Calculated properties

| Compound | System | Theory | Remark | Result |
|---|---|---|---|---|
| Mo(110)-(2×1) with 0.5 ML of O in threefold hollow sites | surface Mo atom (bonded to O and 10 Mo, and to F of the adsorbate; 1.1 Å below the adsorbate-free surface's top heavy atom; one of 3 alike) beside intact adsorbed MoF6, at a coverage of 0.89/nm² | RPBE ΔSCF on r²SCAN+rVV10 geometries | its lab check passed, but had no case like this; partly dissociated, with a bond stretched by over 18%; at best metastable, as a reacted form is lower; a bond of the surface opens | core-level Mo 3d5/2 binding energy (from the Fermi level, calibrated to one measured line) 228.11 eV; core-level Mo 3d5/2 binding-energy shift (relative to the substrate's own line) 0.21 eV |
| adsorbate-free W (110) facet | Mo atom (in Cl2Mo; bonded to 2 Cl, and to 4 W of the surface) of reacted MoCl5 (split into Cl2Mo (on W) and 3 × Cl (on W)), at a coverage of 0.88/nm² | r²SCAN ΔSCF on r²SCAN+rVV10 geometries | its lab check passed, but had no case like this; its calibration, in a metal, may not carry over; other products may be lower; less sure for a transition metal in a compound | core-level Mo 3d5/2 binding energy (from the Fermi level, calibrated to one measured line) 227.59 eV |